DFT results

Ni₂TeSe₃, V_Ni⁰ center (next to 4 Se and 2 Te) in a sheet, 36-atom host supercell, chemical potentials taken from the elemental phases by HSE (remark: doubtful: it includes the strain energy of another functional's geometry) => formation energy 1.68 eV
BaGa₂B₂O₇ (Cmcm), V_B⁰ center, 24-atom host supercell, chemical potentials taken from the elemental phases by r²SCAN => formation energy 10.95 eV
Ge₁₁Si₅ (Cm), V_Si⁰ center (site 3 of 5), 48-atom supercell, Ge-rich conditions by GGA-PBEsol (remark: doubtful) => formation energy 2.48 eV
Pt₃S₂Se₂Te₂ (P3m1), V_Se⁰ center (site 2 of 2), 36-atom host supercell, chemical potentials taken from the elemental phases by MACE-MPA-0 (machine-learned potential) (remark: doubtful: it includes the strain energy of another functional's geometry) => formation energy 1.60 eV
Pd₅Sn₇ (I4mm), Oᵢ⁰ center, 36-atom supercell, Sn-rich conditions by GGA-PBEsol => formation energy -1.31 eV
Ag₂In₂SO₃ (Pm), V_Ag⁰ center (next to 1 O and 1 S), 32-atom host supercell, chemical potentials taken from the elemental phases by BEEF-vdW (remark: doubtful: it includes the strain energy of another functional's geometry) => formation energy 0.16 eV
LaZnSi (I4₁md), Hᵢ⁰ center, 30-atom host supercell, chemical potentials taken from the elemental phases by PET-OMat-S (machine-learned potential) => formation energy -0.73 eV
Fe₂Pd (Fd3̄m), Pd_Fe⁰ center, 24-atom supercell, Pd-rich conditions by SevenNet-l3i5 (machine-learned potential) => formation energy 0.31 eV
Al₄PAs₂Sb (Amm2), Al_As⁰ center, 32-atom host supercell, chemical potentials taken from the elemental phases by r²SCAN => formation energy 3.50 eV
TiTa₂NbC₃ (R3m), Ti_Ta⁰ center (site 1 of 2), 28-atom host supercell, chemical potentials taken from the elemental phases by PET-OMat-S (machine-learned potential) => formation energy -0.56 eV
Zr₃TiN₄ (P1̄), V_Ti⁰ center, 32-atom host supercell, chemical potentials taken from the elemental phases by BEEF-vdW (remark: doubtful: it includes the strain energy of another functional's geometry) => formation energy 2.36 eV
Ni₅GeS₂ (I4/mmm), Ni_Ge⁰ center, 32-atom host supercell, chemical potentials taken from the elemental phases by r²SCAN (remark: doubtful: it includes the strain energy of another functional's geometry) => formation energy 1.40 eV